Simulation summary

formula & system & functional & remark & total intrinsic atomic orbital (IAO) charge on the outer waters [e] \\
\hline
aqueous [SiO(H2SiO4)(H3SiO4)(OH)]²⁻ & tetrahedral, singlet, ligand bound by 2 O, protonated at O ×5; ligand, in any protonation state: silicate & ωB97M-V/SMD//B3LYP-D4 with 12 explicit outer waters & - & -0.30 \\
aqueous [Sn(SO4)(OH)2(H2O)3] & octahedral, singlet, ligand bound by 1 sulfuryl O; ligand, in any protonation state: sulfate & ωB97M-V/SMD//B3LYP-D4 with 12 explicit outer waters & - & 0.14 \\
aqueous [Zn(C4H4O6)(OH)(H2O)4]⁻ & octahedral, singlet, ligand bound by 1 carboxyl O, protonated at alcohol O ×2; ligand, in any protonation state: L-tartrate & ωB97M-V/SMD//B3LYP-D4 with 12 explicit outer waters & - & -0.23 \\
aqueous [GeF5(OH)]²⁻ ion & singlet octahedral complex & ωB97M-V/SMD//B3LYP-D4 with 12 explicit outer waters & - & -0.35 \\
[TiOF(H2O)4]⁺ dissolved in water & singlet octahedral complex & ωB97M-V/SMD//B3LYP-D4 with 12 explicit outer waters & - & 0.48 \\
[Mn(H2PO4)(H2O)5]⁺ dissolved in water & octahedral, sextet, ligand bound by 1 phosphoryl O, protonated at phosphoryl O ×2; ligand, in any protonation state: phosphate & ωB97M-V/SMD//B3LYP-D4 with 12 explicit outer waters & - & 0.41 \\
aqueous [Sn(HO2)(OH)4(H2O)]⁻ & octahedral, singlet, ligand bound by 1 O, protonated at O; ligand, in any protonation state: peroxide & ωB97M-V/SMD//B3LYP-D4 with 12 explicit outer waters & - & -0.35 \\
aqueous [Co(C2H6O7P2)(H2O)4] & octahedral, quartet, ligand bound by 2 phosphoryl O, protonated at alcohol O and phosphoryl O ×2; ligand, in any protonation state: 1-hydroxyethane-1,1-diphosphonate & ωB97M-V/SMD//B3LYP-D4 with 12 explicit outer waters & - & 0.26 \\
[Fe(C7H3NO4)(H2O)3]⁺ dissolved in water & octahedral, sextet, ligand bound by 2 carboxyl O and 1 ring N; ligand, in any protonation state: dipicolinate & ωB97M-V/SMD//B3LYP-D4 with 12 explicit outer waters & a structure keeps a stray imaginary mode & 0.38 \\
[Fe(NH3)3(H2O)3]³⁺ complex in water & octahedral, S = 5/2 & ωB97M-V/SMD//B3LYP-D4 with 12 explicit outer waters & - & 0.62 \\
aqueous [Ti(C2O4)(OH)(H2O)3]⁺ & octahedral, singlet, ligand bound by 2 carboxyl O; ligand, in any protonation state: oxalate & ωB97M-V/SMD//B3LYP-D4 with 12 explicit outer waters & - & 0.67 \\
[NbO(H2PO4)(OH)2(H2O)2] (solvent: water) & octahedral, singlet, ligand bound by 1 phosphoryl O, protonated at phosphoryl O ×2; ligand, in any protonation state: phosphate & ωB97M-V/SMD//B3LYP-D4 with 12 explicit outer waters & - & 0.24 \\
[TiO(CH4N2O)(OH)2(H2O)2] (solvent: water) & octahedral, singlet, ligand bound by 1 carbonyl O; ligand, in any protonation state: urea & ωB97M-V/SMD//B3LYP-D4 with 12 explicit outer waters & - & -0.08 \\
[Ni(CH3S)(H2O)5]⁺ dissolved in water & octahedral, triplet, ligand bound by 1 thiol S; ligand, in any protonation state: methanethiolate & ωB97M-V/SMD//B3LYP-D4 with 12 explicit outer waters & - & 0.25 \\
[Co(C2H7NO)(H2O)4]²⁺(aq) & octahedral, quartet, ligand bound by 1 alcohol OH and 1 amine N, protonated at coordinated alcohol O; ligand, in any protonation state: ethanolamine & ωB97M-V/SMD//B3LYP-D4 with 12 explicit outer waters & - & 0.42 \\
[Sb(HO2)3(OH)3]⁻(aq) & octahedral, singlet, ligand bound by 3 O, protonated at O ×3; ligand, in any protonation state: peroxide & ωB97M-V/SMD//B3LYP-D4 with 12 explicit outer waters & - & -0.17 \\
aqueous [SbCl5]²⁻ ion & square pyramidal, singlet & ωB97M-V/SMD//B3LYP-D4 with 12 explicit outer waters & - & -0.39 \\
[InF2(OH)(H2O)3] (solvent: water) & singlet octahedral complex & ωB97M-V/SMD//B3LYP-D4 with 12 explicit outer waters & - & 0.14 \\
[RhCl4(H2O)2]⁻(aq) & singlet octahedral complex & ωB97M-V/SMD//B3LYP-D4 with 12 explicit outer waters & - & 0.02 \\
[TaO(NH3)(OH)3(H2O)] (solvent: water) & singlet octahedral complex & ωB97M-V/SMD//B3LYP-D4 with 12 explicit outer waters & - & 0.00 \\
[CrO2F2(OH)]⁻(aq) & five-coordinate TBP, S = 0 & ωB97M-V/SMD//B3LYP-D4 with 12 explicit outer waters & - & -0.12 \\
[Ni(HO2)3(H2O)3]⁻(aq) & octahedral, triplet, ligand bound by 3 O, protonated at O ×3; ligand, in any protonation state: peroxide & ωB97M-V/SMD//B3LYP-D4 with 12 explicit outer waters & - & -0.35 \\
[Y(C3H2O4)(H2O)5]⁺ dissolved in water & capped trigonal prismatic, singlet, ligand bound by 2 carboxyl O; ligand, in any protonation state: malonate & ωB97M-V/SMD//B3LYP-D4 with 12 explicit outer waters & - & 0.32 \\
aqueous [Ag(S2O3)(H2O)]⁻ & linear, singlet, ligand bound by 1 S; ligand, in any protonation state: thiosulfate & ωB97M-V/SMD//B3LYP-D4 with 12 explicit outer waters & - & -0.16 \\
aqueous [In(C6H4NO2)(H2O)4]²⁺ & octahedral, singlet, ligand bound by 1 carboxyl O and 1 ring N; ligand, in any protonation state: picolinate & ωB97M-V/SMD//B3LYP-D4 with 12 explicit outer waters & - & 0.71 \\
[CeF3(OH)(H2O)2]⁻(aq) & trigonal prismatic, doublet & ωB97M-V/SMD//B3LYP-D4 with 12 explicit outer waters & - & -0.33 \\
aqueous [SnF(OH)5]²⁻ & octahedral, singlet & ωB97M-V/SMD//B3LYP-D4 with 12 explicit outer waters & - & -0.71 \\
[Ru(NO3)(H2O)5]²⁺(aq) & octahedral, doublet, ligand bound by 1 O; ligand, in any protonation state: nitrate & ωB97M-V/SMD//B3LYP-D4 with 12 explicit outer waters & - & 0.72 \\
aqueous [WO2(C4H4O6)(OH)]⁻ & octahedral, singlet, ligand bound by 1 alcohol O and 2 carboxyl O, protonated at alcohol O and carboxyl O; ligand, in any protonation state: L-tartrate & ωB97M-V/SMD//B3LYP-D4 with 12 explicit outer waters & - & -0.06 \\
[Ru(NH3)(H2O)5]³⁺ complex in water & octahedral, S = 1/2 & ωB97M-V/SMD//B3LYP-D4 with 12 explicit outer waters & - & 0.91 \\
aqueous [Zn(C2H3N3)2(H2O)4]²⁺ & octahedral, singlet, ligand bound by 2 ring N, protonated at ring N ×2; ligand, in any protonation state: 1,2,4-triazole & ωB97M-V/SMD//B3LYP-D4 with 12 explicit outer waters & - & 0.39 \\
[Sc(HO2)2(H2O)4]⁺ dissolved in water & dodecahedral, singlet, ligand bound by 2 O and 2 OH, protonated at coordinated O ×2; ligand, in any protonation state: peroxide & ωB97M-V/SMD//B3LYP-D4 with 12 explicit outer waters & - & 0.43 \\